DFT results

formula & space group & case & method & remark & result \\
\hline
4H-SiC & - & point defect Ti_C, 4H polytype, C(h) site, +1 charge state, 1 unpaired electron, off-site Ti akin to an interstitial adjacent to a vacancy, 1×10^20 cm⁻³ defects, no phonon–carrier scattering, directional average & PBEsol (partly with r2SCAN force constants) + T-matrix and Boltzmann transport & the same calculation in r2SCAN missed its lab check on dopants that give free carriers; the defect's scattering is probably a little low; leaves out scattering by the defect's spin or reorientation; from a small supercell, whose images affect the defect strongly & lattice thermal conductivity at 300 K (free paths limited by boundaries to 20 nm) 20.4 W/(m K); lattice thermal conductivity at 300 K (free paths limited by boundaries to 100 nm) 37.7 W/(m K); lattice thermal conductivity at 300 K (free paths limited by boundaries to 1000 nm) 64.6 W/(m K) \\
aqueous Si(OH)₂F-CH₂SiH₃ + NH₂O⁻ reaction (Si-C bond broken, SiC or SiCO cluster model) & - & 3 additional explicit waters, etchant concentration 1 mol/L, associative mechanism, alternative to the lowest-energy path located & PBE0-D3(BJ)/SMD//B3LYP-D4 & this method missed its lab check & Gibbs energy barrier at 25 °C (largest rise from the reactants or any minimum reached first) 146.3 kJ/mol \\
N_O point defect close to the interface of amorphous HfO₂ on amorphous InGa₃Zn₂O₈ & - & layer: amorphous HfO₂, distance from interface 1: 5.5 Å, bonded atoms: 4 Hf & r2SCAN & one site in one model; a metastable level in HSE06; the same calculation in HSE06 missed its lab check & transition level above valence band of amorphous InGa3Zn2O8 (0/-1) 1.67 eV \\
Ni₂Si & Pnma, no. 62 & free-standing 1.05 nm thick (001) film, 18 atomic planes, Ni termination top and bottom, bulk-truncated d12(Ni–Si) = 0.64 Å, 300 K, I ∥ [010] & RPBE on rescaled r2SCAN geometries & not checked against measurements & ballistic conductance per width (Fermi level shifted by -0.2 eV) 6.35 G₀/nm; ballistic conductance per width (Fermi level shifted by -0.1 eV) 7.75 G₀/nm; ballistic conductance per width (Fermi level shifted by +0.1 eV) 8.44 G₀/nm; ballistic conductance per width (Fermi level shifted by +0.2 eV) 10.1 G₀/nm \\